Simulation summary

Compound, Space group, Method, n(0), High-frequency relative permittivity, Index of refraction n for 589 nm light, Zero-frequency electronic birefringence Δn(0), Birefringence Δn at 589 nm, Photon energy hν at the 1 per micron onset of direct absorption [eV]
SnBaP2Se8, P-3, r²SCAN+rVV10 shifted to the HSE06 gap, 3.13, 9.79, 3.06, 0.052, 0.711, 1.15